Simulation summary

Within r²SCAN+rVV10, interstitial As in rhombohedral Sb2Te3 [R-3m] is found to have a Bader charge of the As atom in charge state -1 of -0.30 e. Within r²SCAN, As on In's site in ZnInGaO4 [R3m] (remark: this charge state isn't settled) is found to have a Bader charge of the As atom in charge state +2 of 2.75 e and a Bader charge of the As atom in charge state 0 of 1.73 e. Arsenic at the scandium position in ScAl$_7$N$_8$ [No. 8] (ordered alloy) was studied in r²SCAN, where its Bader charge of the As atom in charge state +2 equals 2.26 e, its Bader charge of the As atom in charge state 0 equals 1.31 e and its Bader charge of the As atom in charge state -2 equals 0.17 e. Within r²SCAN, arsenic at the nitrogen position in wurtzite AlN [No. 186] (remark: this charge state isn't settled) is found to have a Bader charge of the As atom in charge state +3 of -0.74 e. Within r²SCAN, an arsenic interstitial defect in corundum-type Ga$_2$O$_3$ is found to have a Bader charge of the As atom in charge state +3 of 1.83 e and a Bader charge of the As atom in charge state +1 of 0.95 e. Within r²SCAN+rVV10, As on S's site in 2H-MoS2 [P63/mmc] is found to have a Bader charge of the As atom in charge state -1 of -0.30 e. Within r²SCAN, arsenic at the indium position in wurtzite InN [No. 186] is found to have a Bader charge of the As atom in charge state +2 of 2.14 e. Arsenic at the fluorine position in rhombohedral YOF was studied in r²SCAN, where its Bader charge of the As atom in charge state +4 equals 1.67 e, its Bader charge of the As atom in charge state +2 equals 0.50 e, its Bader charge of the As atom in charge state +1 equals 0.00 e, its Bader charge of the As atom in charge state 0 equals -0.58 e, its Bader charge of the As atom in charge state -1 equals -1.12 e and its Bader charge of the As atom in charge state -2 equals -1.62 e. Arsenic at the oxygen position in cubic SrTiO$_3$ was studied in r²SCAN, where its Bader charge of the As atom in charge state +5 equals 1.51 e, its Bader charge of the As atom in charge state +3 equals 0.61 e, its Bader charge of the As atom in charge state +1 equals -0.38 e and its Bader charge of the As atom in charge state -1 equals -1.22 e. An arsenic interstitial defect in anatase (TiO$_2$) was studied in r²SCAN, where its Bader charge of the As atom in charge state +5 equals 2.90 e and its Bader charge of the As atom in charge state +3 equals 1.81 e. Interstitial As in GeSi3 [P-4m2] (an ordered alloy) was studied in r²SCAN (remark: may be far off, from a poor partition), where its Bader charge of the As atom in charge state +1 equals -0.90 e, its Bader charge of the As atom in charge state 0 equals -1.01 e and its Bader charge of the As atom in charge state -1 equals -1.12 e. Arsenic at the phosphorus position in zinc blende AlP [No. 216] was studied in r²SCAN, where its Bader charge of the As atom in charge state 0 equals -2.12 e. Arsenic at the oxygen position in rhombohedral BaTiO$_3$ was studied in r²SCAN, where its Bader charge of the As atom in charge state +5 equals 1.46 e, its Bader charge of the As atom in charge state +3 equals 0.67 e, its Bader charge of the As atom in charge state 0 equals -0.79 e and its Bader charge of the As atom in charge state -1 equals -1.08 e. Within r²SCAN, arsenic at the cadmium position in hawleyite (CdS) is found to have a Bader charge of the As atom in charge state +3 of 1.20 e, a Bader charge of the As atom in charge state +2 of 0.98 e and a Bader charge of the As atom in charge state +1 of 0.92 e. Within r²SCAN, arsenic at the nitrogen position in α-Si$_3$N$_4$ (Wyckoff 6c, CN = 3 (Si), d$_{avg}$ = 1.73 Å) (remark: this charge state isn't settled; may be far off, from a poor partition) is found to have a Bader charge of the As atom in charge state -4 of -1.24 e. Arsenic at the silicon position in quartz (SiO$_2$) [No. 154] was studied in r²SCAN, where its Bader charge of the As atom in charge state +1 equals 2.99 e, its Bader charge of the As atom in charge state 0 equals 2.31 e and its Bader charge of the As atom in charge state -1 equals 1.90 e. Within r²SCAN, As on P's site in zinc-blende GaP [F-43m] is found to have a Bader charge of the As atom in charge state 0 of -0.80 e. Within r²SCAN+rVV10, As on Te's site in ZnTe [F-43m] is found to have a Bader charge of the As atom in charge state -1 of -0.79 e. Interstitial As in ferroelectric LiNbO3 [R3c] was studied in r²SCAN (remark: the guest may have taken a host atom's site), where its Bader charge of the As atom in charge state +5 equals 2.86 e and its Bader charge of the As atom in charge state +3 equals 1.84 e.